First-principles data

PdPb4 in Ccce, (110) surface, 5.9 Å film by PBEsol → work function 4.0 eV
Cu2Al3 in P-3m1, (10-10)-oriented surface, 7.2-Å-thick slab by PBE → work function 4.4 eV